First-principles data

[DFT (PBEsol)] Mn₃FeAl₄ intermetallic (P4/mmm), (110)-plane biaxial strain: +3%, cell clamped out of plane (remark: doubtful): longest distance from Mn to its first shell of neighbours = 3.253 Å
[DFT (r2SCAN)] iron manganese boride (FeMn₃B₂) (Fmm2): longest distance from Mn to its first shell of neighbours = 2.732 Å